DFT results

N dangling bond (backed by two Si) with S in place of the N near the interface of SiO2 on Si3N4, 6.0 Å from interface 2 on the amorphous Si₃N₄ side / HSE (remark: one site in one model; this method missed its lab check) / isotropic part of the 33S hyperfine tensor at the atom with the largest spin, charge state +1 139.6 MHz
gaseous Ga(NH2)3, name: triamidogallium / r2SCAN-D4//ωB97X-D3(BJ) (remark: this method's mean absolute error is over its lab check's limit) / vertical ionization potential 8.53 eV
OH on unpassivated, bare Cu(100), intact molecule, surface coverage 0.99 nm^-2 / rev-vdW-DF2 (remark: the same calculation in r2SCAN+rVV10 missed its lab check) / electronic adsorption energy ΔE_ads, exothermic negative -3.33 eV
the aqueous cleavage of the Si-Si bond of SiH2-SiH2 in the ring SiH2(SiH2)4 (a cluster model of amorphous silicon) by HF2⁻, 3 further explicit waters, etchant at 1 mol/L, associative path / r2SCAN-D4/SMD//B3LYP-D4 (remark: this method missed its lab check; no saddle was found, so a constrained structure stands in for it; in ωB97M-V/SMD it lies below a neighboring minimum, so is no barrier from that side) / free energy of the second transition state (Si–Si bond breaking) with respect to the isolated reactants at 25 °C 81.5 kJ/mol
polar Pca2₁ phase of Hf₀.₅Zr₀.₅O₂ with 12.5 cat.% Ti, (001) film with εxx = εyy = 0% in the film plane, one quasirandom Hf₁₄Zr₁₄Ti₄O₆₄ supercell, monodomain, index 1 for the long axis, index 3 for the polarization direction relative to fluorite / r2SCAN+rVV10 (remark: not checked against measurements) / elastic constant C11 295 GPa / elastic constant C22 379 GPa / elastic constant C33 369 GPa / elastic constant C23 110 GPa / elastic constant C13 65 GPa / elastic constant C12 103 GPa
OH/H-terminated Si₀.₅Ge₀.₅(100) (OH on Si and H on Ge in each dimer, alternating sides of the row), etch step (*Ge)(*GeH)(*Si)Si(OH) + HCl(g) → (*Ge)(*GeH)SiCl(OH) + *SiH (HCl breaking the Si-Si back bond), central Si, starting bonds to O/Si/Ge/Ge = 1.66/2.36/2.40/2.47 Å, dissociation of the 2.36 Å bond, 1.22 nm² per cell / HSE06-D3(BJ)//r2SCAN+rVV10 with a ωB97M-V cluster correction (remark: r2SCAN+rVV10 missed its lab check on barriers; a lower path may exist; one random arrangement of the alloy) / forward barrier from the adsorbed state 1.66 eV / saddle-point energy relative to the separated-reactant asymptote 1.19 eV / back-reaction barrier 1.86 eV
amorphous In-Ga-Zn oxide (In:Ga:Zn = 5:1:6), Ga atom (neighbours O at 1.83, 1.84, 1.84 and 1.90 Å; nearest metal In at 3.06 Å), defect-free, quenched sample 3 / r²SCAN (remark: not checked against measurements; a learned potential made the glass) / initial-state ΔBE(Ga 1s) vs. the Ga mean in the defect-free film -0.16 eV
three-coordinated Si dangling-bond site (all three neighbours O) near the interface of SiO₂ on a Si(001) substrate, interface model 3, 3.6 Å into the amorphous SiO2 from interface 2, total charge 0, reaction: Si• + H2O → Si-OH + H / RPBE (remark: one path at one site in one model; the released atom ends up bonded, not free; not checked against measurements) / Ea (forward) 0.84 eV
h-BN-like AlN with 50% Sc substitution on the cation sublattice, layers constrained to be planar, in-plane cell vectors of the wurtzite phase's (0001) plane scaled by 0% biaxial strain, one special quasi-random Al₂₄Sc₂₄N₄₈ cell / r2SCAN+rVV10 / V/N_cation 22.11 Å3 / c/a axial ratio 1.317 / average in-plane stress (positive = tensile, negative = compressive) -14.9 GPa
an extra Zn atom in amorphous MgAl2O4, charge +2, Fermi level at mid-gap, mean over cells' lowest sites / r²SCAN (remark: not checked against measurements; a learned potential made the glass) / dissolution energy relative to bulk Zn 0.59 eV / dissolution energy with respect to a free Zn atom -0.89 eV
N on O's site in amorphous InGaZnO4 of low density (5.24 g/cm³), at an O site originally bonded to Ga at 1.86 Å, Ga at 1.88 Å, Zn at 2.04 Å, Fermi level at the conduction band minimum, against ½N2 and ½O2 / HISS (remark: a learned potential made the glass; not checked against measurements, and a related check on crystals missed; one site in one model) / E_f (q = +1) 6.32 eV / E_f (q = -1) 3.51 eV
Sn substituting for one W atom at a depth of 3.1 Å in W(100) / rev-vdW-DF2 (remark: this method missed its lab check on pure metals) / Sn-for-W substitution energy vs. α-Sn(s) and W(s) 1.71 eV / segregation energy relative to the equivalent site 4.6 Å below the surface (negative if this site is favored) -0.44 eV
diamond (carbon), O interstitial, using elemental reference phases for the atomic chemical potentials / rev-vdW-DF2 with HSE06 band edges (remark: a lower state may be missing; not checked against measurements) / formation energy (EF = Eg/2) 7.15 eV / lowest-formation-energy charge state at midgap 0.00 e
dissociation of adsorbed Al(C₂H₅)F₂ into adsorbed Al(C₂H₅)F and F on the Al/Rh-terminated RhAl(110) surface / harmonic transition-state theory on rev-vdW-DF2 (remark: this method missed its lab check on barriers) / log10 of the rate constant of the forward reaction in s⁻¹ at 200 °C 6.7 / log10 of the rate constant of the forward reaction in s⁻¹ at 300 °C 7.9 / log10 of the rate constant of the forward reaction in s⁻¹ at 400 °C 8.7 / log10 of the reverse rate constant in s⁻¹ at 300 °C, per site at unit coverages 11.7 / reactive sticking coefficient at 300 °C (log10) 0.0
gas-phase reaction GaH2(NHMe) → GaH3 + HN=CH2 / transition-state theory on r2SCAN-D4//PBE0-D3(BJ) (remark: not checked against measurements; the saddle lies below the separated products) / log10 k_uni (s⁻¹) in the high-pressure limit at 200 °C -3.4 / log10 k_uni (s⁻¹) in the high-pressure limit at 300 °C -0.5 / log10 k_uni (s⁻¹) in the high-pressure limit at 400 °C 1.5
amorphous mixed oxide of indium, gallium and zinc in the atomic proportions 1:1:4, O atom (neighbours Zn at 1.97 Å (which has 4 O), Zn at 1.99 Å (4 O), Zn at 2.01 Å (4 O), Zn at 2.03 Å (4 O)), pristine structure from quench run 3, 1 eV line broadening, absolute energy scale set by the measured peak of ZnO / r2SCAN with half a core hole (remark: such values missed their lab check; a learned potential made the glass) / X-ray absorption onset E_onset at the O K edge (0.25 Mb criterion) 531.79 eV / center of gravity of the O K-edge absorption from 528 to 548 eV 538.82 eV / energy of the 1st of 2 peaks in the oxygen K-edge X-ray absorption spectrum 537.2 eV / O K-edge XAS peak position (peak 2 of 2) 545.0 eV
a-SiC:H with 42 at.% H (modeled as Si₄₀C₄₄H₆₀), reaction Si-Si + H2 → Si-H + H-Si of one molecule with one Si-Si bond, at one 2.29 Å bond picked for a low transition state, with the attacked Si bonded to 2 C and 2 Si, and the leaving Si to 1 H, 2 C and 1 Si at angles of 94°, 107° and 116° to the bond, at the transition state / r2SCAN+rVV10 (remark: the glass is a bond-switching model; other bonds change too) / wavenumber of the imaginary mode with the remaining glass immobilised 910 cm⁻¹ / distance of the leaving Si from the Si under attack 2.48 Å / Si–H attack distance (target atom to the attacking atom of the molecule) 1.94 Å / distance of the transferred hydrogen from the incoming molecule's attacking hydrogen 1.06 Å / d(Si_leaving–H_transferred) 1.61 Å
oxygen vacancy (V_O) in the vicinity of the Al₂O₃/Al₀.₂₅Ga₀.₇₅N(0001) interface, depth 1.1 Å in a-Al₂O₃ from interface 2 with the N face (0001̄) of Al₀.₂₅Ga₀.₇₅N, site with 3 Al neighbours, EF = EV(Al₀.₂₅Ga₀.₇₅N), referenced to isolated O₂ molecules / HISS (remark: one site in one model; a nearby site is lower; a lower state of another sort isn't counted; a lower structure may be missing; not checked against measurements) / E_f (q = +2) 2.06 eV
interstitial C atom at the TiN(111)/C54-TiSi₂(001) coincidence interface with Ti termination on the TiN side, 1 solute per 1.38 nm², 7:19 surface-cell coincidence, twist 4.2°, TiN strain -3.1% and -3.6%, axes set so that a < b < c / r²SCAN (remark: not checked against measurements; an idealized interface, with no sites tried inside the TiN; may not be fully relaxed; the host has moments that may be an artifact; the interface was relaxed in a higher electronic state; the conductor would break within itself first) / free-surface segregation energy from an interstitial site in bulk TiSi₂ (negative if bound), solute on the TiSi₂ fracture surface -2.44 eV
4H-carborundum, N–H defect pair (Nᵢ–Hᵢ), 4H polytype, charge +1, spin 1/2, about Cs symmetry, nucleus: C with 4 Si at 1.85 to 1.91 Å, 3.73 Å from the atom with the most spin, mean of 2 alike / HSE / ¹³C hyperfine A-tensor eigenvalue closest to zero 11.6 MHz / ¹³C hyperfine principal value A2 (intermediate in magnitude) 11.7 MHz / ¹³C hyperfine tensor eigenvalue with the largest absolute value 25.3 MHz / core-polarization contribution to the ¹³C isotropic hyperfine coupling constant -4.61 MHz
gaseous Co(SiCl3), name: (trichlorosilyl)cobalt / binary-encounter-Bethe (BEB) theory on Hartree-Fock orbitals with an ωB97M-V threshold (remark: not checked against measurements; Hartree-Fock's electronic state may differ from DFT's) / total electron-impact ionization cross section Q_ion(70 eV) 15.7 Å² / total electron-impact ionization cross section Q_ion(100 eV) 15.3 Å² / total electron-impact ionization cross section Q_ion(200 eV) 12.3 Å² / total electron-impact ionization cross section Q_ion(500 eV) 7.38 Å² / total electron-impact ionization cross section Q_ion(1000 eV) 4.54 Å²
layer of adsorbed NH₂ on silicon-terminated NbSi₂ (101̄2), surface cell area 1.53 nm² / rev-vdW-DF2 (remark: not checked against measurements) / adlayer formation energy per adsorbate at 0.7/nm², with gaseous NH₃ and H₂ as reference states -1.27 eV / adlayer formation energy per adsorbate at 2.0/nm², with gaseous NH₃ and H₂ as reference states -1.23 eV / adlayer formation energy per adsorbate at 3.9/nm², with gaseous NH₃ and H₂ as reference states -1.07 eV / adlayer formation energy per adsorbate at 5.9/nm², with gaseous NH₃ and H₂ as reference states -0.89 eV
reaction AlH(Cp)* → Al(Cp)* + H* on Al/Sc-terminated Al3Sc(111) / harmonic transition-state theory on r2SCAN+rVV10//rev-vdW-DF2 (remark: the same calculation in rev-vdW-DF2 missed its lab check on barriers) / log10 of the rate constant of the forward reaction in s⁻¹ at 200 °C 11.1 / log10 of the rate constant of the forward reaction in s⁻¹ at 300 °C 11.5 / log10 of the rate constant of the forward reaction in s⁻¹ at 400 °C 11.8 / log10 of the reverse rate constant in s⁻¹ at 300 °C, per site at unit coverages 9.2
intermediate of the gas-phase ligand exchange Al(N(CH3)2)3 + BH3 → AlH(N(CH3)2)2 + BH2N(CH3)2, spin singlet, original and newly formed bonds coexisting / ωB97M-V//ωB97X-D3(BJ) (remark: not checked against measurements) / ΔH(298 K) relative to separated reactants -179.8 kJ/mol